r2SCAN + harmonic transition-state theory predicts that an extra O atom in amorphous W2C (mean over cells, no tunneling) (remark: not checked against measurements; an unconverged hop may be higher; a most stable site has a host atom moved to another place, and a lower one may have been missed; for H in metallic glasses such barriers are mostly above the measured ones; a learned potential made the glass; may be off by several orders of magnitude) has a log10 of the diffusivity in m²/s (25 °C) of -53.6, a log10 of the diffusivity in m²/s (100 °C) of -44.2 and a log10 of the diffusivity in m²/s (400 °C) of -27.4.

DFT-PBEsol gives P diffusion along the coincidence interface of Cu(111) with N-terminated WC-type TaN(0001) (matched at 4:3 surface cells, rotated by 30°, TaN strained by -0.6% and -0.6%) (remark: the same calculation in r2SCAN missed its lab check; an idealized interface) an energy of the substitutional P above the most stable state of P there of 0.00 eV and an energy of the pair of substitutional P and a vacancy on Cu sites above the most stable state of P there of 0.33 eV.

LAK on r2SCAN geometries gives an O atom (bonded to 1 In and 3 Zn at 1.97 to 2.09 Å) in amorphous indium-zinc oxide (1:5 In:Zn) (defect-free, quenched sample 6) (remark: such values missed their lab check; a learned potential made the glass) a quadrupole coupling C_Q of ¹⁷O of -2.13 MHz.

rev-vdW-DF2//r2SCAN+rVV10 gives the reaction Ge-H* + Zr(NMe2)4 → Ge-NMe2* + ZrH(NMe2)3 (ligand's swap with surface hydrogen) on Ge(100)-(2×1), with one H on each dimer atom (1.28 nm² cell) (remark: not checked against measurements) an activation barrier (from the adsorbed state) of 0.63 eV, a transition-state energy (relative to the separated reactants) of 0.02 eV, a reverse barrier (from the adsorbed products) of 0.23 eV and an overall barrier (largest rise from any state to a later one, desorption included) of 1.40 eV.

binary-encounter-Bethe (BEB) theory on Hartree-Fock orbitals with an ωB97M-V threshold gives gaseous SbO2Br (name: bromodioxoantimony) (remark: not checked against measurements) an electron-impact ionization rate coefficient (Maxwellian electrons, kT = 5 eV) of 1e-14 m³/s.

r2SCAN on HSE06 geometries gives the Mg$_{\mathrm{Al}}$ defect in θ-Al$_2$O$_3$ (charge +1, spin 1, on the Al site with 6 O at a mean 1.93 Å, about Cs symmetry, nucleus: Mg with 6 O at 1.94 to 2.12 Å, part of the defect, 2.11 Å from the atom with the most spin) a quadrupole coupling eQVzz/h of ²⁵Mg of -8.89 MHz and a net spin on the atom (in its Voronoi cell) of -0.007 electrons.

HSE06 on r2SCAN+rVV10 geometries predicts that Y/Mo co-doped orthorhombic Pbcn HfO$_2$ with 12.5% Y and 6.25% Mo on the cation sites (stress-free, one quasi-random Hf26Y4Mo2O64 cell) (remark: not checked against measurements) has a theoretical band gap (counting any defect levels) of 3.50 eV.

optB86b-vdW on r2SCAN geometries predicts that Re migration by the interstitial mechanism in V2N (space group P-31m) (remark: not checked against measurements) has a migration barrier (within the (001) plane) of 1.61 eV, a upper bound on the migration barrier (in all three dimensions) of 2.26 eV and a solution energy at the highest saddle (against bulk Re) of 7.50 eV.

ωB97X-D3(BJ) gives the gas-phase oxidative addition Ru(cod)(CO)2 + CH3OH → RuH(CH3O)(cod)(CO)2 (cod: 1,5-cyclooctadiene) a O-H distance (broken bond, in the product) of 2.58 Å, a O-H Mayer bond order (broken bond, in the product) of 0.00, a Ru-O distance (new bond in the product) of 2.09 Å, a Ru-O Mayer bond order (new bond in the product) of 0.62, a Ru-H distance (new bond in the product) of 1.58 Å and a Ru-H Mayer bond order (new bond in the product) of 0.89.

ωB97X-D3(BJ) gives the gas-phase reaction MoCl5 + cyclo[OSiH2OSiH2OSiH2OSiH2] → Mo(OSiH2OSiH2OSiH2OSiH2Cl)Cl4 (second reactant: a molecular model of a siloxane ring of four Si; surface modeled: silica) (remark: the new group bends back onto the metal, which a surface may not allow) a reaction entropy at 298 K and 1 bar of -202.8 J/(mol K) and a zero-point contribution to the reaction enthalpy of 5.7 kJ/mol.

hybrid DFT (HSE06) gives As on Si's site next to interstitial Si in diamond cubic Si (space group Fd-3m) (net spin 0 μB at charge +1 and 1 μB at charge 0) (remark: it has rearranged away from the named sites; one vibration describes it poorly; such values missed their lab check) a Huang Rhys factor (charge +1, from the geometry of charge 0) of 22, an effective phonon energy (charge +1, along the +1/0 configuration coordinate) of 14 meV, a Huang Rhys factor (charge 0, from the geometry of charge +1) of 24, an effective phonon energy (charge 0, along the +1/0 configuration coordinate) of 13 meV, an emission width at 0 K (electron capture at charge +1) of 0.07 eV and an emission width at 0 K (hole capture at charge 0) of 0.07 eV.

hybrid DFT (HSE06) predicts that the Ti$_{\mathrm{Hf}}$–N$_{\mathrm{i}}$ center in monoclinic HfO$_2$ (charge +2, spin 1/2, about C1 symmetry, nucleus: N with 2 O at 1.35 to 1.36 Å, 3 Hf at 2.43 to 2.93 Å and 1 Ti at 2.59 Å, part of the defect and with the most spin) has an isotropic ¹⁴N hyperfine coupling a of 45.3 MHz, an axial ¹⁴N hyperfine coupling b (A∥ = a + 2b) of 42.8 MHz, a quadrupole coupling eQVzz/h of ¹⁴N of 5.11 MHz, a field-gradient asymmetry η of 0.38, a net spin on the atom (in its Voronoi cell) of 0.680 electrons and a net s spin on the atom (in its PAW sphere) of 0.024 electrons.

RPBE on r2SCAN geometries predicts that Os_Ti at the unstable stacking fault along the 1/3[-12-10] slip path on (10-10) in Ti (space group P6$_3$/mmc) (remark: not checked against measurements; a lower structure may be missing) has a segregation energy (on the site nearest the fault plane, negative if bound) of -0.332 eV and a segregation energy (on the lowest site near the fault, negative if bound) of -0.586 eV.

DFT (r2SCAN) predicts that the N$_{\mathrm{O}}$–N$_{\mathrm{O}}$ center in hexagonal La$_2$O$_3$ (space group P-3m1) (charge +3, at a 4-fold site of O, C2h symmetry, atom: the other of the defect's two N, with 1 N and 4 La as neighbours) has an on-site force constant (stiffest axis, with all other atoms held) of 92.0 eV/Å², an on-site force constant (middle axis, with all other atoms held) of 7.86 eV/Å² and an on-site force constant (softest axis, with all other atoms held) of 2.18 eV/Å².

r2SCAN+rVV10 gives a CuYP$_2$S$_6$ monolayer with the CuInP$_2$S$_6$ prototype structure (in a form with no polar shift, on the polar form's lattice) (remark: not checked against measurements) an energy relative to the polar form of 179.18 meV per 10-atom cell.

ωB97M-V//r2SCAN+rVV10 with a CCSD(T) cluster correction gives the etch step (*O)2Si(OH)2 + HF(g) + NH3(g) → (*O)2SiF(OH) + H2O(g) + NH3(g) (HF replacing OH, with NH3 as the proton's relay) on amorphous SiO$_2$ surface bearing 4.1 OH per square nanometre (at a site where one Si atom starts bonded to O at 1.60, O at 1.63, O at 1.64, O at 1.64 Å, 1.45 nm² cell) (remark: r2SCAN+rVV10 missed its lab check on barriers; one patch of a glass that a learned potential made; one site of one small amorphous model; the surface is metastable, as it has a lower form) an activation barrier (from the adsorbed state) of 0.61 eV, a transition-state energy (relative to the separated reactants) of -0.94 eV, a reverse barrier (from an intermediate) of 0.20 eV and an overall barrier (largest rise from any state to a later one, desorption included) of 1.30 eV.

DFT (r2SCAN) predicts that an O atom (bonded to 2 In and 1 Ga; 3.79 Å from the defect) at an O vacancy holding two H (charge +2; as one H on metal and a hydroxyl; the missing O was bonded to 1 Ga and 2 Zn; nearest metals Ga at 1.9 Å, Zn at 2.0 Å, Zn at 2.5 Å, Ga at 3.3 Å and Zn at 3.4 Å) in amorphous In-Ga-Zn oxide (In:Ga:Zn = 1:1:2) (remark: such values missed their lab check; a learned potential made the glass) has a quadrupole coupling C_Q of ¹⁷O of 5.21 MHz and a field-gradient asymmetry η of 0.41.

ωB97M-V//ωB97X-D3(BJ) gives the bimolecular oxidative-addition reaction between Pt(CH$_3$)$_2$(CO)$_2$(g) and SiH$_2$Cl$_2$(g) producing Pt(SiH$_2$Cl)(CH$_3$)$_2$Cl(CO)$_2$(g) (remark: this method missed its lab check on activation energies; part of the path wasn't followed, so the barrier may be higher) an activation enthalpy at 298 K (from separated reactants, singlet path) of 159.6 kJ/mol.

DFT (r2SCAN) predicts that decohesion at a (111) layer of platinum atoms substituting for rhodium in Rh (space group Fm-3m) (4.0 Pt per nm² or 1 per 4 primitive cells of the plane, neutral cell, cut between atomic planes 2.19 Å apart, with Pt on the relaxed surface after cleaving) (remark: r2SCAN probably overstates the clean faces' magnetism) has a Bader charge of Pt of -0.35 e, a shortest Pt-Rh distance of 2.688 Å and a height of Pt above the outermost host atom of 0.07 Å.

r2SCAN with HSE06 band edges + a polaron self-interaction correction gives the Li$_{\mathrm{Zr}}$ defect in ordered Hf$_{0.5}$Zr$_{0.5}$O$_2$ (space group P-1) (an ordered alloy) (remark: a charge may not be stable; the host's gap may be too narrow; the carriers probably lie mostly on the host's atoms) a transition level above valence band (-1/-2) of 1.55 eV and a transition level below conduction band (-1/-2) of 3.83 eV.

ωB97X-D3(BJ) predicts that the transition state for conversion of Sn(OH)$_2$Cl$_2$ and H$_2$O into Sn(OH)$_3$Cl and HCl by homogeneous vapor-phase protonolysis (singlet path) has a H-Cl distance (forming bond) of 1.48 Å and a H-Cl Mayer bond order (forming bond) of 0.61.

G0W0@ωB97X-D3(BJ)//ωB97X-D3(BJ) gives gaseous NbF3 (name: niobium trifluoride) (remark: not checked against measurements; a ground state's spin is unsure) a binding energy of occupied level 1 (counted from the highest, with levels of like energy grouped) of 8.6 eV, a binding energy of occupied level 2 (counted from the highest, with levels of like energy grouped) of 9.1 eV, a binding energy of occupied level 3 (counted from the highest, with levels of like energy grouped) of 14.8 eV, a binding energy of occupied level 4 (counted from the highest, with levels of like energy grouped) of 15.2 eV, a binding energy of occupied level 5 (counted from the highest, with levels of like energy grouped) of 15.3 eV and a binding energy of occupied level 6 (counted from the highest, with levels of like energy grouped) of 15.6 eV.

RPBE//rev-vdW-DF2 gives the reaction AlH(CH3)2* → AlH(CH3)* + CH3* on Al-terminated Al3Ti(110) precovered with 15.0 F per nm² (1.4 nm² cell) (remark: this method puts whole depositions too far uphill; the surface itself rearranges; an adsorbed state may be short-lived; the layer rearranges into a lower form than its reference; the layer has a lower arrangement that the search missed; may include a further rebuilding of the surface) a reaction energy (each species adsorbed separately) of -1.62 eV.

hybrid DFT (HSE06) predicts that the As$_{\mathrm{Ga}}$–O$_{\mathrm{As}}$ center in zinc-blende GaAs (space group F-43m) (charge 0, spin 1/2, about C3v symmetry, nucleus: Ga with 1 O at 1.98 Å and 3 As at 2.45 to 2.51 Å, 3.82 Å from the atom with the most spin, mean of 3 alike) (remark: this charge is never the stable one; the cell is far too small for this state; the isotropic part lacks core polarization) has an isotropic ⁶⁹Ga hyperfine coupling a of 430 MHz and an axial ⁶⁹Ga hyperfine coupling b (A∥ = a + 2b) of 6.29 MHz.

DFT (r2SCAN) predicts that a Zn atom (bonded to 4 O; 3.44 Å from the defect) at an O vacancy holding two H (charge 0; as two H on metals; the missing O was bonded to 4 Zn; nearest metals Zn at 1.6 Å, Zn at 1.8 Å, Zn at 2.3 Å, Zn at 2.6 Å and Zn at 3.4 Å) in amorphous gallium-zinc oxide (1:2 Ga:Zn) (remark: not checked against measurements; a learned potential made the glass; with the core hole its sign may differ) has an initial-state Zn 1s binding-energy shift (relative to its element's mean in the defect-free film) of -0.05 eV and an initial-state Zn 1s binding-energy shift (relative to the same atom without the defect) of 0.04 eV.

HSE06 ΔSCF on r2SCAN+rVV10 geometries gives an N atom (bonded to 2 C and Hf; one of 3 alike) of intact adsorbed Hf(NMe2)4 on AlN(10-10), with one F on each top Al and one H on each top N (coverage 1.08 per nm²) (remark: not checked against measurements) a core-level N 1s binding-energy shift (relative to N bonded to 2 C and Hf in gaseous Hf(NMe2)4) of 0.64 eV.

rev-vdW-DF2 predicts that Si$_2$H$_6$* → 2 SiH$_3$* on N(CH$_3$)$_2$-precovered Mo(321) (3.6 N(CH$_3$)$_2$/nm²) (1.11 nm² cell) (remark: this method missed its lab check on clean surfaces' barriers; the layer rearranges into a higher form than its reference, and a lower one may exist; getting through the layer probably has a higher barrier; only an estimate, as no saddle converged; the top lies below the separated reactants or products) has an energy of the transition state relative to the gas-phase reactant of -0.31 eV.

rev-vdW-DF2 gives solid C12H28GeN2O2Se (SMILES CC1(C)C[N+](C)(C)[Ge-]2([Se-])([O]1)[O]C(C)(C)C[N+]2(C)C) (molecular crystal, space group P21/c, 4 formula units per primitive cell) a density of 1.545 g/cm³ and a lattice constant along the unique axis of 18.267 Å.

r2SCAN+rVV10 predicts that Ge,Ti-codoped polar orthorhombic ZrO$_2$ (Pca2₁) with 3.12% Ge and 3.12% Ti on the cation sites (stress-free, one quasi-random Zr30GeTiO64 cell, lowest unconstrained path found for polarization reversal in 32 formula units) (remark: not checked against measurements) has a switching barrier of 11.9 meV per formula unit.

r2SCAN on HSE06 geometries gives the In$_{\mathrm{Ga}}$–Zn$_{\mathrm{Ga}}$ center in monoclinic Ga$_2$O$_3$ (charge 0, spin 1/2, on the Ga site with 4 O at a mean 1.84 Å and the Ga site with 6 O at a mean 2.00 Å, about Cs symmetry, nucleus: O with 1 Zn at 2.02 Å and 2 Ga at 2.05 Å, with the most spin) a quadrupole coupling eQVzz/h of ¹⁷O of -10.9 MHz and a net spin on the atom (in its Voronoi cell) of 0.731 electrons.

PBEsol on r2SCAN geometries gives the Mo$_{\mathrm{Al}}$ defect in AuAl$_2$ (space group Fm-3m) (rich limits set by the pure elements or spontaneous vacancies, ignoring other compounds) (remark: not checked against measurements; a moment differs between the k-meshes; may not be converged with the cell's size) a solution energy (Au-rich, Mo from bulk Mo) of 2.05 eV and a solution energy (Al-rich, Mo from bulk Mo) of 2.73 eV.

DFT (r2SCAN) gives Sc at the coincidence-site interface joining Mo(110) to TiN(001) (one solute atom per 0.84 nm², matched at 12:10 surface cells, rotated by 26.2°, TiN strained by -1.9% and -4.1%) (remark: this method missed its lab check; an idealized interface, with no sites tried inside the TiN; the fracture surfaces are metastable) a Rice-Wang change in the work of separation per solute atom (negative if embrittling) (solute on the TiN fracture surface) of 2.70 eV and a change in the work of separation per area (solute on the TiN fracture surface) of 0.51 J/m².